Simulation summary

Compound; System; Method; Remark; Result
perovskite-phase SrTiO3 with La occupying 1 of the Sr sites and Al occupying 1 of the Ti sites in 4 formula units; (111) film, biaxial strain ε = -2%, minimum-energy configuration among those sampled, P1; DFT (LDA); "not checked against measurements; for one orientation of the dopants"; "strain energy with respect to the stress-free structure 59.2 meV per formula unit; mean in-plane stress (positive for tension) -8.6 GPa"
(10-14) twin boundary in WC-type WC; -; DFT (r2SCAN); -; "minimum C-C distance 1.47 Å; min. C-W interatomic distance, d_min 2.07 Å; minimum W-W distance 2.58 Å"
3-hexyne adsorbed on TiN(111), with a full layer of NH in the places of the next N; molecularly adsorbed at 0.68 per nm²; r2SCAN+rVV10; an idealized termination; "surface distortion energy 0.04 eV; adsorbate distortion energy 0.00 eV; interaction energy of the strained adsorbate and surface in the distortion/interaction analysis -0.62 eV; ΔEc,nl on adsorption (nonlocal dispersion term) -0.41 eV"
OH-terminated amorphous Al2O3 (7.2 OH nm⁻²); "reaction O-H* + MoO2Cl2 → O-MoO2Cl* + HCl at a full inhibitor layer of butyl(dimethylamino)dimethylsilane (bound by SiMe2(nBu)(NMe2) + H* → SiC6H15* + C2H7N; 2.7 per nm²), surface cell area 1.11 nm², p = 10 Pa"; transition-state theory on r2SCAN+rVV10; "not checked against measurements; one patch of a glass that a learned potential made; the slab has a lower form; with estimated vibrations"; "log10 of the net rate per site in s⁻¹ at 250 °C, ignoring competing reactions -12.1; log10 of the net rate per site in s⁻¹ at 400 °C, ignoring competing reactions -9.7; log10 of the net rate per site in s⁻¹ at 550 °C, ignoring competing reactions -8.1"